Simulation summary

[PBEsol + Landauer transport] Ru at the Σ = 9 (114)[1-10] symmetric tilt grain boundary in fcc Rh, substitutional (Rh replaced), solute loading 3.26 atoms per nm² (remark: the same calculation in r2SCAN missed its lab check on pure metals' clean boundaries; may not be converged): excess specific resistance relative to the clean boundary = 0.033 fΩ m², resistance-area product = 0.452 fΩ m², electron reflection coefficient R (mean) = 51.6 %, Landauer–Büttiker conductance per unit area = 1.141 ×10¹⁵ S/m²
[LDA + Landauer transport] Mn at the Σ = 9 (114)[1-10] symmetric tilt grain boundary in fcc Cu, substitutional (Cu replaced), solute loading 0.92 atoms per nm² (remark: the same calculation in r2SCAN missed its lab check on pure metals' clean boundaries; a lower structure may exist; what a magnetic solute adds depends strongly on the functional; may not be converged): excess specific resistance relative to the clean boundary = 0.044 fΩ m², resistance-area product = 0.159 fΩ m², electron reflection coefficient R (mean) = 15.3 %, Landauer–Büttiker conductance per unit area = 0.9627 ×10¹⁵ S/m²
[r2SCAN + Landauer transport] Cu substituting for Al at the Σ5 (210)[001] symmetric tilt grain boundary in CsCl-type NiAl, 1.36 solute atoms per nm² (remark: this method missed its lab check on pure metals' clean boundaries; may not be converged): excess specific resistance relative to the clean boundary = 0.039 fΩ m², resistance-area product = 0.856 fΩ m², electron reflection coefficient R (mean) = 46.6 %, Landauer–Büttiker conductance per unit area = 0.5438 ×10¹⁵ S/m²
[r2SCAN + Landauer transport] O-doped Σ3 (112)[1-10] symmetric tilt grain boundary of fcc Ir, interstitial site, solute coverage 1.38 atoms/nm² (remark: this method missed its lab check on pure metals' clean boundaries; may not be converged): excess specific resistance relative to the clean boundary = -0.015 fΩ m², resistance-area product = 0.560 fΩ m², electron reflection coefficient R (mean) = 52.7 %, Landauer–Büttiker conductance per unit area = 0.9420 ×10¹⁵ S/m²
[PBEsol + SOC + Landauer transport] B at the Σ17 (530)[001] symmetric tilt grain boundary in bcc W, interstitial, 3.42 solute atoms per nm² (remark: the same calculation in r2SCAN missed its lab check on pure metals' clean boundaries; the solute changed the boundary's structure; the functionals differ widely on the added resistance; may not be converged): excess specific resistance relative to the clean boundary = 0.020 fΩ m², resistance-area product = 1.64 fΩ m², electron reflection coefficient R (mean) = 56.2 %, Landauer–Büttiker conductance per unit area = 0.3426 ×10¹⁵ S/m²
[r2SCAN + Landauer transport] Ni at the Σ9 (221)[1-10] symmetric tilt grain boundary in bcc Mo, substituting for Mo, 1.12 solute atoms per nm² (remark: this method missed its lab check on pure metals' clean boundaries; may not be converged): excess specific resistance relative to the clean boundary = -0.052 fΩ m², resistance-area product = 0.842 fΩ m², electron reflection coefficient R (mean) = 50.2 %, Landauer–Büttiker conductance per unit area = 0.5959 ×10¹⁵ S/m²
[LAK + Landauer transport] Si substituting for Al at the Σ5 (310)[001] symmetric tilt grain boundary in θ-CuAl2, with 2.2 solute atoms per square nanometre (remark: the same calculation in r2SCAN missed its lab check on pure metals' clean boundaries; may include another fault beside the boundary; may not be converged): excess specific resistance relative to the clean boundary = 0.064 fΩ m², resistance-area product = 0.588 fΩ m², electron reflection coefficient R (mean) = 34.8 %, Landauer–Büttiker conductance per unit area = 0.5929 ×10¹⁵ S/m²